Formula & System & Method & Remark & Log10 of the prefactor in s⁻¹ (including the zero-point term, 900 °C) \\
\hline
hydrogenated amorphous silicon carbonitride (SiCN:H) with 39% H (modelled as Si36N22C28H54) & reaction Si-CH3 + HF → Si-F + CH4 of one molecule with one Si-CH3 bond, at one 1.87 Å bond picked as typical, with the attacked Si bonded to 1 H and 3 C, and the leaving C to 3 H and 1 Si at angles of 105°, 113° and 114° to the bond & transition-state theory on r2SCAN+rVV10 & not checked against measurements; the glass is a bond-switching model; no tunnelling or back reaction & 13.0 \\